First-principles data

compound  case  method  Hirshfeld charge on the Os atom [e]  Hirshfeld charge on each methyl ligand [e]  Hirshfeld spin population on the Os atom  Hirshfeld spin population on each methyl ligand
gaseous OsMe4⁺  doublet, cation of: tetramethylosmium  ωB97X-D3(BJ)  0.60  0.10  0.85  0.04